| Formula | Space group | Case | Theory | Result |
|---|---|---|---|---|
| LiCmO₂ | P2₁/c | - | DFT (r2SCAN) | energy above hull 0.0 meV/atom; cohesive energy 5.70 eV/atom; density 9.84 g/cm³; net moment 0.00 μB per formula unit; formation energy with spin-orbit coupling -2.923 eV/atom |
| BaGePoO₆ | P-6c2 | - | DFT (r2SCAN) | r2SCAN gap without the coupling 2.03 eV |
| ordered inverse spinel magnesium orthostannate | P4₁22 | Mössbauer hyperfine parameters of 119Sn | DFT (r2SCAN) | isomer shift against CaSnO3 or SnO2 (Sn) 0.19 mm/s; quadrupole splitting (Sn) 0.42 mm/s; field gradient Vzz (Sn) -4.43 ×10²¹ V/m²; field gradient's asymmetry (Sn) 0.96 |
| CsK₂Na₃Br₆ | C2/m | - | r2SCAN+rVV10 | electron mass (at 5° from [10−1]) 0.36 m_e; electron mass (across that direction) 0.37 m_e |